First-principles data

## MgZnO$_{2}$ (space group P4/mmm, no. 123)
DFT-PBEsol results
total-energy difference E − E(ordered C2/m): -0.590 meV/atom

## In2Ga3AlP6 (space group P3m1)
SevenNet-0+D3(BJ) (machine-learned potential) results
average volume per atom: 22 Å³/atom

## Li$_{2}$MnCoAs$_{2}$ (space group P-4m2, no. 115), (001) in-plane biaxial strain of +2.4%, no out-of-plane cell relaxation
DFT-PBE results
remark: doubtful
net magnetization: 0.3 μ_B/atom

## FeCo3 (space group Pm-3m)
DFT (LDA) results
mean density of states in a window of roughly ±0.2 eV centred on E$_{F}$: 1.883 states/eV per atom
Fermi-surface average of v$_{F}$: 2.137 10⁵ m/s
spin polarisation in the vicinity of the Fermi level: 20.88 %
largest on-site spin moment: 1.940 μB

## platinum monogermanide (space group P-3m1, no. 164)
DFT (LDA) results
mean density of states in a window of roughly ±0.2 eV centred on E$_{F}$: 0.375 states/eV per atom

## wurtzite AlN (space group P63mc), -1% biaxial strain in the (0001) plane
WC results
computed VBM–CBM gap: 4.2 eV
measured: unstrained AlN (2H, P63mc): band gap = 6.2 eV (300 K)

## TaMo (space group Pm-3m)
DFT-PBEsol results
E$_{f}$: -0.2 eV per atom

## In$_{2}$GaAs$_{3}$ (space group P3m1, no. 156)
PET-MAD-S 1.6 (machine-learned potential) results
stiffness matrix element C44: 26.06 GPa

## InGaSe$_{2}$ (space group R3m, no. 160)
PBE+D3(BJ) results
lattice constant a: 3.896 Å
length of lattice vector c: 24.38 Å
mass per unit volume: 5.323 g/cm^3
mean nearest-neighbor separation: 2.571 Å

## mercury(I) tellurite (space group Pma2, no. 28)
MACE-MPA-0 (machine-learned potential) results
remark: doubtful: it includes the strain energy of another functional's geometry
E$_{f}$: -0.8 eV per atom

## LiScO2 (space group P41212)
DFT-PBEsol results
computed direct band gap: 4.286 eV

## Pb$_{2}$ZrHfO$_{6}$ (space group P4/mmm, no. 123)
DFT-PBEsol results
computed direct band gap: 2.382 eV